DFT results

formula	system	theory	remark	E_seg relative to the same defect in bulk CoSi2 (negative = bound) [eV]
diffusion of the interstitial O along the coincidence interface of Si-terminated CoSi2(111) with Si-terminated 3C-SiC(111)	9:13 lattice match, 13.9° rotation, strains of 1.5% and 1.5% in SiC	r2SCAN meta-GGA	this method missed its lab check; an idealized interface; some host atoms leave their sites in the lowest form	-2.08
diffusion of the Si vacancy along the coincidence interface of Si-terminated CoSi2(111) with Ta-terminated WC-type TaN(0001)	7:12 lattice match, 10.9° rotation, strains of -2.2% and -2.2% in TaN	DFT (PBEsol)	the same calculation in r2SCAN missed its lab check; an idealized interface; may depend on the cell's width	-1.57